Simulation summary

formula	space group	case	functional	result
K₂CaCdSb₂	P-4m2	uniaxially strained by +2.4% along [100], zero transverse strain	PET-MAD-S 1.6 (machine-learned potential)	softest optical mode frequency at q = 0 (negative if unstable) 65.59 cm⁻¹
Mg₂Al₂S₂Se₃	P-3m1	-	rVV10	mean atomic volume 23 Å³/atom
Al₂Ga₃N₃O₃	Pmm2	-	r2SCAN+D3(BJ)	⟨ε∞⟩ 3.875; isotropically averaged refractive index n(λ → ∞) 1.969
Ir₃Mg	Cmmm	-	HSE06	formation energy per atom -0.2 eV atom⁻¹